Task: estimate the r2SCAN result for Zn4V2O9 (P-3c1).
Answer: formation energy -2.02 eV atom⁻¹

Q: What does r²SCAN+U give for Ba3ZnU2O9 (P-3m1, trigonal)?
A: The formation energy is -3.22 eV atom⁻¹.

Task: estimate the r²SCAN+U+rVV10 result for Mn3In2Br8 (C2/m, monoclinic).
Answer: formation energy -1.05 eV atom⁻¹

Q: What does r2SCAN give for VZn (P4/mmm, tetragonal)?
A: The formation energy is -0.14 eV atom⁻¹.

Task: estimate the r²SCAN+U+rVV10 result for C14H18N2Ni2O14 (P-1, triclinic).
Answer: formation energy -0.72 eV atom⁻¹

Q: What does r2SCAN give for Sc2Mn3Si4 (P2_1/c, monoclinic)?
A: The formation energy is -0.58 eV atom⁻¹.

Task: estimate the r2SCAN result for RbSc(CO3)2 (C2/c).
Answer: formation energy -2.25 eV atom⁻¹

Q: What does r2SCAN give for CaMo2Si2C (P4/mmm, tetragonal)?
A: The formation energy is -0.33 eV atom⁻¹.